Simulation summary

Within GGA-PBEsol, Sr2SnO4 (Cmce) (at 5 GPa) is found to have a cell volume per atom of 14.2 A^3/atom. CsK4CuO2Se (P4/mmm) (+1.5% uniaxial strain along [001]) was studied in GGA-PBEsol (remark: without LO-TO splitting), where its maximum zone-center phonon frequency (no LO-TO splitting) equals 618 cm-1. Within RS-DDH, orthorhombic GaAl₂P₃ (Imm2, no. 44) (biaxially strained by +3% in the (001) plane) is found to have a calculated direct band gap of 2.595 eV. Within WC, orthorhombic WRuCoNi (Pmmm, no. 47) (biaxially strained by +3% in the (001) plane, cell otherwise fixed) is found to have a magnetization M of 0.18 μ_B/atom. rock-salt hafnium carbide (Fm-3m, no. 225) (biaxially strained by +1% in the (111) plane) was studied in GGA-PBEsol (remark: without LO-TO splitting), where its maximum zone-center phonon frequency (no LO-TO splitting) equals 442 cm-1. trigonal Ba₃Mg₂Cu₂P₄ (P-3m1, no. 164) was studied in WC (remark: without LO-TO splitting), where its maximum zone-center phonon frequency (no LO-TO splitting) equals 335 cm-1. Within SevenNet-l3i5 (machine-learned potential), orthorhombic lutetium tantalate (Cmc2₁, no. 36) (remark: without LO-TO splitting) is found to have a maximum zone-center phonon frequency (no LO-TO splitting) of 921 cm-1. CsSiH2 (C2) was studied in GGA-PBEsol, where its cell volume per atom equals 26.0 A^3/atom.